Calculated properties

PBEsol predicts that MgBe5B4O12 (P2/m) (remark: doubtful: the cell and its end members may not have kept one structure) has a Mg3B2O6–Be3B2O6 mixing energy (Pnnm endmembers as reference) of 55.26 meV atom⁻¹.